Calculated properties

1. stishovite (silica), Ag_Si defect, site fraction 1/8: PET-OMat-S (machine-learned potential) energy of substitution 10.36 eV